First-principles data

Q: What does LAK on r2SCAN geometries give for an O atom (neighbours Ga at 1.84 Å (which has 3 O), In at 2.06 Å (6 O), Zn at 2.10 Å (5 O); 3.15 Å from the defect) at an O vacancy (charge +1; the missing O was bonded to 2 In and 2 Ga; nearest metals Ga at 1.9 Å, In at 2.3 Å, Ga at 2.5 Å, In at 2.8 Å and In at 3.6 Å) in amorphous oxide with a metal composition of In:Ga:Zn = 2:3:1 (remark: not checked against measurements; a learned potential made the glass; it may ionize in a larger cell; this form is never the stable one in HSE06)?
A: The Fermi contact coupling A$_{iso}$ of ¹⁷O is -40.2 MHz, the ¹⁷O hyperfine tensor eigenvalue closest to zero is -30.1 MHz, the principal value of A(¹⁷O) with the second-largest magnitude is -30.5 MHz and the ¹⁷O hyperfine coupling A$_{zz}$ (largest-magnitude principal value) is -60.2 MHz.

Task: estimate the LAK on r2SCAN geometries result for an O atom (neighbours Zn at 1.89 Å (which has 4 O), Zn at 1.92 Å (4 O), Zn at 1.95 Å (4 O); 2.45 Å from the defect) at an O vacancy (charge +1; the missing O was bonded to 2 Ga and 2 Zn; nearest metals Ga at 1.7 Å, Zn at 2.4 Å, Zn at 2.7 Å, Ga at 2.9 Å and Zn at 3.3 Å) in a-GaZnO (Ga:Zn = 1:2) (remark: not checked against measurements; a learned potential made the glass; it may ionize in a larger cell; this form is never the stable one in HSE06).
Answer: Fermi contact coupling A$_{iso}$ of ¹⁷O -48.8 MHz, ¹⁷O hyperfine tensor eigenvalue closest to zero -38.7 MHz, principal value of A(¹⁷O) with the second-largest magnitude -39.0 MHz and ¹⁷O hyperfine coupling A$_{zz}$ (largest-magnitude principal value) -68.8 MHz

Q: What does DFT-r2SCAN give for an O atom (neighbours Ga at 1.90 Å (which has 3 O), Ga at 2.14 Å (5 O), In at 2.20 Å (5 O), In at 2.21 Å (5 O); 2.29 Å from the defect) at an O vacancy (charge +1; the missing O was bonded to 1 In, 1 Ga and 2 Zn; nearest metals Ga at 1.6 Å, Zn at 1.9 Å, Zn at 2.3 Å, In at 2.7 Å and Ga at 3.5 Å) in amorphous oxide with a metal composition of In:Ga:Zn = 1:3:2 (remark: not checked against measurements; a learned potential made the glass; this form is never the stable one in HSE06)?
A: The Fermi contact coupling A$_{iso}$ of ¹⁷O is -46.5 MHz, the ¹⁷O hyperfine tensor eigenvalue closest to zero is -36.4 MHz, the principal value of A(¹⁷O) with the second-largest magnitude is -36.7 MHz and the ¹⁷O hyperfine coupling A$_{zz}$ (largest-magnitude principal value) is -66.5 MHz.

Task: estimate the DFT-r2SCAN result for an O atom (neighbours In at 2.10 Å (which has 4 O), In at 2.11 Å (6 O), In at 2.15 Å (5 O); 3.28 Å from the defect) at an O vacancy (charge +1; the missing O was bonded to 1 In and 2 Zn; nearest metals Zn at 1.7 Å, In at 2.2 Å, Zn at 2.3 Å, Zn at 3.7 Å and In at 4.0 Å) in low-density a-InGaZnO$_4$ (ρ = 5.24 g/cm³) (remark: not checked against measurements; a learned potential made the glass; this form is never the stable one in HSE06).
Answer: Fermi contact coupling A$_{iso}$ of ¹⁷O -68.0 MHz, ¹⁷O hyperfine tensor eigenvalue closest to zero -51.0 MHz, principal value of A(¹⁷O) with the second-largest magnitude -52.0 MHz and ¹⁷O hyperfine coupling A$_{zz}$ (largest-magnitude principal value) -102 MHz

Q: What does HSE06 on r2SCAN geometries give for an O atom (neighbours Ga at 1.83 Å (which has 5 O), In at 2.08 Å (5 O), In at 2.35 Å (5 O); 3.04 Å from the defect) at an O vacancy (charge +1; the missing O was bonded to 1 In and 2 Ga; nearest metals In at 1.7 Å, Ga at 2.0 Å, Ga at 2.0 Å, Ga at 3.6 Å and Ga at 3.8 Å) in amorphous oxide with a metal composition of In:Ga:Zn = 1:2:1 (remark: not checked against measurements; a learned potential made the glass; this form is never the stable one in HSE06)?
A: The Fermi contact coupling A$_{iso}$ of ¹⁷O is -64.2 MHz, the ¹⁷O hyperfine tensor eigenvalue closest to zero is -56.6 MHz, the principal value of A(¹⁷O) with the second-largest magnitude is -56.8 MHz and the ¹⁷O hyperfine coupling A$_{zz}$ (largest-magnitude principal value) is -79.1 MHz.

Task: estimate the DFT-r2SCAN result for an O atom (neighbours Ga at 1.81 Å (which has 3 O), Zn at 1.99 Å (4 O), In at 2.11 Å (6 O); 2.96 Å from the defect) at an O vacancy (charge +1; the missing O was bonded to 1 Ga and 2 Zn; nearest metals Zn at 1.8 Å, Ga at 1.9 Å, Zn at 2.3 Å, Zn at 3.5 Å and Zn at 3.6 Å) in amorphous oxide with a metal composition of In:Ga:Zn = 1:1:4 (remark: not checked against measurements; a learned potential made the glass; this form is never the stable one in HSE06).
Answer: Fermi contact coupling A$_{iso}$ of ¹⁷O -54.9 MHz, ¹⁷O hyperfine tensor eigenvalue closest to zero -37.1 MHz, principal value of A(¹⁷O) with the second-largest magnitude -37.7 MHz and ¹⁷O hyperfine coupling A$_{zz}$ (largest-magnitude principal value) -89.9 MHz

Q: What does LAK on r2SCAN geometries give for an O atom (neighbours Ga at 1.84 Å (which has 4 O), Ga at 1.97 Å (4 O), In at 2.15 Å (5 O), Zn at 2.43 Å (4 O); 2.61 Å from the defect) at interstitial H (charge 0; as H on metal; nearest metals Zn at 1.8 Å, Zn at 2.3 Å, Zn at 2.3 Å, Ga at 2.3 Å and Ga at 2.5 Å) in amorphous oxide with a metal composition of In:Ga:Zn = 4:1:1 (remark: a learned potential made the glass; the structure isn't a minimum in HSE06; this form is never the stable one in HSE06)?
A: The Fermi contact coupling A$_{iso}$ of ¹⁷O is -23.5 MHz, the ¹⁷O hyperfine tensor eigenvalue closest to zero is -14.0 MHz, the principal value of A(¹⁷O) with the second-largest magnitude is -14.1 MHz and the ¹⁷O hyperfine coupling A$_{zz}$ (largest-magnitude principal value) is -42.3 MHz.

Task: estimate the HSE06 on r2SCAN geometries result for an O atom (neighbours Ga at 1.82 Å (which has 4 O), Ga at 1.94 Å (5 O), Ga at 1.95 Å (4 O); 4.22 Å from the defect) at an O vacancy holding one H (charge 0; as H on metal; the missing O was bonded to 1 In and 3 Ga; nearest metals Ga at 1.8 Å, Ga at 2.0 Å, Ga at 2.4 Å, In at 2.5 Å and Ga at 3.3 Å) in amorphous In-Ga-Zn oxide (In:Ga:Zn = 1:4:1) (remark: not checked against measurements; a learned potential made the glass; this form is never the stable one in HSE06).
Answer: Fermi contact coupling A$_{iso}$ of ¹⁷O -80.0 MHz, ¹⁷O hyperfine tensor eigenvalue closest to zero -68.0 MHz, principal value of A(¹⁷O) with the second-largest magnitude -68.0 MHz and ¹⁷O hyperfine coupling A$_{zz}$ (largest-magnitude principal value) -104 MHz